Compound, Space group, Method, Volume [Å³ per atom]
intermetallic V5Mo7, "C2/m, No. 12", PBEsol, 14.3
Sc3BiSeS5, "P21/m, No. 11", PET-OMat-S (machine-learned potential), 21.7
intermetallic Ag2In3, "C2/m, No. 12", r2SCAN, 21.6
Hg2SeTe, "I-42m, No. 121", Stillinger-Weber (force field), 30.8
intermetallic SrCaSn6, "R-3m, No. 166", PBEsol, 27.1
La6AsS5, C2/m, PBEsol, 25.1
intermetallic Ca2LaAu2, "P4/mbm, No. 127", PET-OMat-S (machine-learned potential), 28.4
K2Li4SbAs, Pmm2, r2SCAN, 25.5